LiMgLaPd2 (space group I-4m2), +0.8% uniaxial strain along [100] by r2SCAN+SOC => density of states within about 0.2 eV of the Fermi level 0.460 states/eV per atom, energy relative to the unstrained cell 0.248 meV/atom, uniaxial stress, positive in tension 0.507 GPa